DFT results

Compound, Symmetry, Functional, Remark, Enthalpy of mixing ΔH_mix from the Pmm2 end members In6NPSb4 and Ga6NPSb4 [meV atom⁻¹]
In3Ga3NPSb4, Pmm2, SOGGA, doubtful: the cell and its end members may not have kept one structure, 30.11